Computed values

PBEsol predicts that B2NAs (P-4m2) (+1.6% uniaxial strain along [001]) has a strain energy Es of 2.953 meV per atom and a uniaxial stress (+ tensile, − compressive) of 6.422 GPa.
PET-OMat-S+D3(BJ) (machine-learned potential) predicts that RuLaBa2O6 (R-3, rhombohedral) (+2% strain along the [0001] axis, no transverse cell relaxation) (remark: not the ground state) has a strain energy Es of 3.124 meV per atom and a uniaxial stress (+ tensile, − compressive) of 3.064 GPa.